BaEuPBr [R3m] by r2SCAN+rVV10 => local magnetic moment on Eu 6.81 μB, local magnetic moment on P -0.07 μB
BaMgAg2Zn2 [P-3m1] by r²SCAN => width of the hyperbolic region 0.00 eV, interband ε_2 averaged over 800–2500 nm 29